With r2SCAN+rVV10, we obtain for a (NO$_2$)W$_2$F$_{13}$(011) slab [P$\bar{1}$] a surface energy per unit area of 0.07 J/m².
Calculations on an AlSi$_2$As(01$\bar{1}$5) slab [R3m] with r²SCAN (remark: may be polar) yield a surface energy per unit area of 1.23 J/m².
Calculations on a Te$_3$Se$_3$(110) slab [Cm] with r2SCAN+rVV10 (remark: perhaps lowered by a distortion) yield a surface energy per unit area of 0.02 J/m².
Calculations on the (311) surface plane of lithium magnesium silver silicide LiMgAgSi [F$\bar{4}$3m] with r2SCAN+rVV10 (remark: perhaps lowered by a distortion) yield a surface energy per unit area of 0.76 J/m².
Calculations on a Ti$_3$Nb$_2$C$_3$N$_2$(01$\bar{1}$5) slab [R3m] with r²SCAN yield a surface energy per unit area of 2.38 J/m².
Calculations on the (110) surface plane of gadolinium zinc oxide Gd$_3$ZnO [Pm$\bar{3}$m] with r²SCAN yield a surface energy per unit area of 1.07 J/m².
With r²SCAN, we obtain for the (11-21) surface of Hf5Al3N [P63/mcm] a surface energy per unit area of 2.12 J/m².
With r²SCAN, we obtain for the (0001) surface of Ti4InC3 [P63/mmc] a surface energy per unit area of 1.84 J/m².
Calculations on the (021) surface plane of Sr-Cd-Bi compound Sr$_2$CdBi$_2$ [Cmc2$_1$] with r2SCAN+rVV10 (remark: may be polar) yield a surface energy per unit area of 0.66 J/m².
With r2SCAN+rVV10, we obtain for the (111) surface of MgIn6As4Se4 [F-43m] a surface energy per unit area of 0.79 J/m².
Calculations on an ordered In$_{0.8}$Ga$_{0.2}$N(001) slab [P2$_1$] with r2SCAN+rVV10 yield a surface energy per unit area of 1.79 J/m².
Calculations on a BaSeF(113) slab [C2/m] with r²SCAN (remark: perhaps lowered by a distortion) yield a surface energy per unit area of 0.28 J/m².
With r²SCAN, we obtain for the (100) surface of MgCo2S4 [Fd-3m] (no spin) a surface energy per unit area of 0.88 J/m².
Calculations on a Li$_3$MgGeP$_3$(11$\bar{2}$) slab [Cm] with r²SCAN yield a surface energy per unit area of 0.66 J/m².
Calculations on the (311) surface plane of Sc-Tc-Co compound Sc$_2$TcCo [Fm$\bar{3}$m] with r2SCAN+rVV10 yield a surface energy per unit area of 1.83 J/m².
Calculations on a CaPbLuTaO$_6$(10$\bar{2}$) slab [P2$_1$] with r²SCAN yield a surface energy per unit area of 1.18 J/m².
With r²SCAN, we obtain for the (210) surface plane of silver indium sulfide AgInS$_2$ [Fd$\bar{3}$m] a surface energy per unit area of 0.43 J/m².
With r²SCAN, we obtain for the (11$\bar{2}$3) surface plane of Pd-Zn-Al compound Pd$_4$ZnAl$_3$ [R3] a surface energy per unit area of 1.50 J/m².
Calculations on a ThTe$_2$S(110) slab [Cmcm] with r2SCAN+rVV10 yield a surface energy per unit area of 0.24 J/m².
With r2SCAN+rVV10, we obtain for the (100) surface plane of tin oxide Sn$_5$O$_6$ [P2$_1$/c] a surface energy per unit area of 0.21 J/m².
Calculations on a perovskite NdGaO$_3$(100) slab with r²SCAN yield a surface energy per unit area of 1.40 J/m².
Calculations on the (110) surface of Tl2Ca2O5 [C2/m] with r²SCAN yield a surface energy per unit area of 0.87 J/m².
Calculations on an ordered Mg$_{0.75}$Cd$_{0.25}$S(110) slab [Pm$\bar{3}$m] with r²SCAN yield a surface energy per unit area of 0.66 J/m².
Calculations on a CsAuSi$_2$Br$_6$(110) slab [Pa$\bar{3}$] with r²SCAN yield a surface energy per unit area of 0.09 J/m².